## bulk diffusion of W in Ru
DFT-PBEsol results
remark: the same calculation in r2SCAN missed its lab check
migration barrier of the W_Ru–V_Ru complex: 2.52 eV